Computed values

ordered Ca3Si0.25Ge0.75O (space group Pmm2)
functional: DFT (PBEsol)
average nearest-neighbor distance around Ge (CN = 12): 3.312 Å